Sr4Nb3O10(PO4) (P1) | r2SCAN + SOC | valence spin splitting: 0.00 meV | conduction spin splitting: 3 meV | conduction spin splitting coefficient α: 0.08 eV Å
CsNaMg2Bi2 (P4mm) | r2SCAN+rVV10 | energy above hull: 30 meV/atom | cohesive energy: 2.32 eV/atom | density: 4.85 g/cm³ | formation energy with spin-orbit coupling: -0.531 eV/atom
CeZnAsN (R-3m) | r2SCAN shifted to the HSE06 gap | refractive index at 589 nm (across c): 4.03 | refractive index at 589 nm (along c): 4.67
W3MoTe2Se6 (P-6m2) | r2SCAN + SOC | r2SCAN gap with the coupling: 0.37 eV
Ca3Fe2Ga2O10 (Pc) | r2SCAN+U shifted to the HSE06 gap | refractive index at 589 nm (perpendicular to the ab plane): 2.66 | refractive index at 589 nm (along a): 3.03 | refractive index at 589 nm (along b): 3.27
HoNi5Si3 (Pnma) | r2SCAN | states at the Fermi level per eV per atom of its element (Ho 5d): 0.52 | states at the Fermi level per eV per atom of its element (Ni 3d): 0.44 | states at the Fermi level per eV per atom of its element (Si 3p): 0.29
Rh3Ga (Pmmn) | r2SCAN | nearest neighbours (Rh–Ga): 2.66 Å | nearest neighbours (Rh–Rh): 2.66 Å
Mg8CuZn2 (C2/m) | r2SCAN | volume: 19.4 Å³ per atom
Ce2Ir7 (R-3m) | r2SCAN | states at Fermi level with spin-orbit coupling: 0.98 per eV per atom
BSeF (R3m) | r2SCAN+rVV10 | field gradient Vzz (F): 15.0 ×10²¹ V/m² | field gradient's asymmetry (F): 0.00
La2BeSb4 (P-4m2) | r2SCAN+rVV10 | electrons per atom (filled shells, La 5d): 2.1 | band centre from the Fermi level (filled shells, La 5d): -2.56 eV | electrons per atom (filled shells, La 4f): 0.2 | band centre from the Fermi level (filled shells, La 4f): -1.46 eV | electrons per atom (filled shells, Sb 5s): 1.5 | band centre from the Fermi level (filled shells, Sb 5s): -9.16 eV
ZrPt7Si2 (I4/mmm) | r2SCAN | mean Bader basin volume (Zr): 11.5 Å³ | mean Bader basin volume (Pt): 18.7 Å³ | mean Bader basin volume (Si): 7.6 Å³